Calculated properties

ordered Hf0.5Zr0.5O2 (Cmmm) by vdW-DF-cx => mean atomic volume 12.7 A^3/atom
CuBiCl4 (C2/m) by PBE+D3(BJ) => a-axis length 11.92 Å, b 3.833 Å, cell length c 6.705 Å, crystallographic density Dx 4.524 g/cm^3, average nearest-neighbor distance 2.625 Å, β (conventional cell) 96.78 °
Rb2Ge2Br3I3 (Cm), using the Cs2Ge2Br3I3 cell parameters by GGA-PBEsol => hole effective mass (harmonic mean over directions) 0.056 m_e
Co5Cu (P-3m1), +0.8% biaxial strain in the (0001) plane by MEAM (force field) => strain-induced change in total energy 1.514 meV/atom, half-trace of the in-plane stress tensor (compression negative) 2.651 GPa